Computed values

Fe2B2O5 (space group P-1), neutral O vacancy (site 5 of 5), 36-atom cell / HSE / net spin magnetization integrated over the cell 32 μ_B / maximum local spin moment 3.601 μ_B
In2AlPAs2 (space group P3m1), V_P⁰ (next to 3 Al and 1 In), calculated in a cell of 48 atoms / r²SCAN (remark: doubtful: the moment doesn't fit the electron count, so bands are partly filled on this k-mesh) / net spin magnetization integrated over the cell 0.778 μ_B / maximum local spin moment 0.071 μ_B
Sc2TiVO6 (scandium titanium vanadium oxide) (space group R3), v_Sc⁰ (site 2 of 2), calculated in a cell of 40 atoms / r²SCAN (remark: not the ground state) / net spin magnetization integrated over the cell 9 μ_B / maximum local spin moment 1.715 μ_B
ZnPbF6 (space group R-3), Au substituting for Zn, 1 in 4 / r²SCAN / net spin magnetization integrated over the cell 1 μ_B / maximum local spin moment 0.678 μ_B
CuZnP2O7 (space group C2), F_O (site 1 of 4), 1 of 28 replaced / GGA-PBEsol / net spin magnetization integrated over the cell 3 μ_B
chalcopyrite AgAlS2, Na_Al, 1 of 8 replaced / GGA-PBEsol (remark: doubtful: the moment doesn't fit the electron count, so bands are partly filled on this k-mesh) / net spin magnetization integrated over the cell 1.728 μ_B / maximum local spin moment 0.122 μ_B
SrB2MnO6 (space group R-3), N_O, 1 of 24 replaced / WC (remark: doubtful) / net spin magnetization integrated over the cell 11 μ_B / maximum local spin moment 2.744 μ_B
D03 Fe3Ga, Ca_Fe (next to 4 Fe and 4 Ga), 1 of 24 replaced / r²SCAN (remark: doubtful) / net spin magnetization integrated over the cell 59.45 μ_B
LiH3O2 (space group C2/m), V_H⁰ (site 2 of 2), calculated in a cell of 48 atoms / r2SCAN+D4 / net spin magnetization integrated over the cell 1 μ_B / maximum local spin moment 0.319 μ_B
α-quartz SiO2 (space group P3221), Bi substituting for Si, 1 in 9 / GGA-PBEsol / net spin magnetization integrated over the cell 1 μ_B / maximum local spin moment 0.237 μ_B
Sn3O4 (tin oxide) (space group P21/c), Cu_Sn (6-fold site), 1 of 12 replaced / rVV10 (remark: doubtful: the moment doesn't fit the electron count, so bands are partly filled on this k-mesh) / net spin magnetization integrated over the cell 1.432 μ_B / maximum local spin moment 0.778 μ_B
Rb2AcYSe4 (rubidium actinium yttrium selenide) (space group P2/m), As_Se (next to 2 Ac, 3 Rb and 1 Y), 1 of 16 replaced / DFT-LDA / net spin magnetization integrated over the cell 1 μ_B / maximum local spin moment 0.417 μ_B
YPS (space group Pnma), Sr_Y (site 2 of 2), 1 of 16 replaced / HISS (remark: doubtful) / net spin magnetization integrated over the cell 0.500 μ_B / maximum local spin moment 0.051 μ_B
Na2FeGeS4 (space group I-4), V_Ge⁰, calculated in a cell of 32 atoms / r²SCAN / net spin magnetization integrated over the cell 20 μ_B / maximum local spin moment 3.678 μ_B
SrAl4O7 (strontium aluminum oxide) (space group C2/c), Nb_Sr, 1 of 4 replaced / r2SCAN+rVV10 / net spin magnetization integrated over the cell 3 μ_B / maximum local spin moment 1.769 μ_B
K2MoO2S2 (space group C2/c), Mo_i⁰, calculated in a cell of 28 atoms / AM05 / net spin magnetization integrated over the cell 2 μ_B / maximum local spin moment 2.276 μ_B
GeAs2Te4 (space group R-3m), V substituting for Ge, 1 in 4 / rVV10 / net spin magnetization integrated over the cell 3 μ_B / maximum local spin moment 2.506 μ_B
NaBaIrH6 (space group F-43m), Ru substituting for Ir, 1 in 4 / GGA-PBEsol / net spin magnetization integrated over the cell 0.999 μ_B / maximum local spin moment 0.884 μ_B
WMo3Se8 (tungsten molybdenum selenide) (space group P-6m2), Sb_W, 1 of 4 replaced / MGGAC / net spin magnetization integrated over the cell 1.005 μ_B / maximum local spin moment 0.243 μ_B
In2Ga5As6Sb (space group Imm2), V_As⁰ (site 6 of 6), calculated in a cell of 28 atoms / r2SCAN+rVV10 (remark: doubtful) / net spin magnetization integrated over the cell 0.406 μ_B / maximum local spin moment 0.044 μ_B
CdInGaO4 (space group Cm), Cu substituting for Cd, 1 in 4 / GGA-PBEsol / net spin magnetization integrated over the cell 1.062 μ_B / maximum local spin moment 0.622 μ_B
ScAl4N5 (scandium aluminum nitride) (space group Cm), C_N (site 4 of 5), 1 of 15 replaced / mTASK / net spin magnetization integrated over the cell 1 μ_B / maximum local spin moment 0.391 μ_B
MgZnAl4O8 (magnesium zinc aluminum oxide) (space group R3m), V_Mg⁰, calculated in a cell of 56 atoms / PBEsol+SOC / net spin magnetization integrated over the cell 2 μ_B / maximum local spin moment 0.291 μ_B / largest absolute orbital contribution to an atom's magnetic moment 0.005 μ_B
Ga3Al5P8 (gallium aluminum phosphide) (space group R3m), V_Ga⁰ (site 3 of 3), calculated in a cell of 48 atoms / PBEsol+SOC (remark: doubtful: the moment doesn't fit the electron count, so bands are partly filled on this k-mesh) / net spin magnetization integrated over the cell 0.750 μ_B / maximum local spin moment 0.220 μ_B / largest absolute orbital contribution to an atom's magnetic moment 0.001 μ_B
GaCl (gallium chloride) (space group C2/m), Cl_Ga⁰, calculated in a cell of 32 atoms / rVV10 (remark: doubtful) / net spin magnetization integrated over the cell 0.499 μ_B / maximum local spin moment 0.060 μ_B
cubic perovskite SrSiO3, Nb_Si, 12.5% Nb doping / GGA-PBEsol / net spin magnetization integrated over the cell 1 μ_B / maximum local spin moment 0.502 μ_B
Ba3NiO4 (barium nickel oxide) (space group R-3c), Ti_Ni, 1 of 4 replaced / BLYP / net spin magnetization integrated over the cell 6 μ_B
MnAl intermetallic (space group Pm-3m), In_Mn, 1 of 16 replaced / HSE (remark: doubtful) / net spin magnetization integrated over the cell 53.94 μ_B
Sr3Sc4O9 (space group R3), Sn substituting for Sc (site 2 of 4), 1 in 8 / r²SCAN (remark: doubtful: the moment doesn't fit the electron count, so bands are partly filled on this k-mesh) / net spin magnetization integrated over the cell 0.875 μ_B / maximum local spin moment 0.161 μ_B
Cs2MnF5 (cesium manganese fluoride) (space group P4/mmm), Zn_Mn, 1 of 4 replaced / TASK (remark: not the ground state) / net spin magnetization integrated over the cell 11 μ_B / maximum local spin moment 3.798 μ_B
Zr3S4Se2 (space group P-3m1), V_Zr⁰ (next to 6 S), calculated in a cell of 36 atoms / rVV10 / net spin magnetization integrated over the cell 1.983 μ_B / maximum local spin moment 0.266 μ_B
Ca2SiS4 (space group Fddd), Y_Ca, 1 of 8 replaced / r2SCAN+D3(BJ)-ATM (remark: doubtful: the moment doesn't fit the electron count, so bands are partly filled on this k-mesh) / net spin magnetization integrated over the cell 0.704 μ_B / maximum local spin moment 0.139 μ_B